Computed values

r²SCAN+rVV10 gives a zero-bias junction of w-Ga0.67Sc0.33N(0001) with N-terminated NbN(111) on both sides (ordered-alloy slab of 8 cation planes, minority cations forming zigzag chains, NaCl-structure NbN strained to fit the slab, abrupt single-domain approximation, interface where the polarization points into the slab) (remark: not checked against measurements; the electrode is strained by up to 6.2%; an electrode reconstructed) an areal density of contacts from the film's Sc to the electrode's Nb of 7.0 per nm², a shortest length of contacts from the film's Sc to the electrode's Nb of 3.22 Å, a mean length of contacts from the film's Sc to the electrode's Nb of 3.22 Å, an areal density of contacts from the film's Ga to the electrode's Nb of 14.1 per nm², a shortest length of contacts from the film's Ga to the electrode's Nb of 3.30 Å and a mean length of contacts from the film's Ga to the electrode's Nb of 3.33 Å.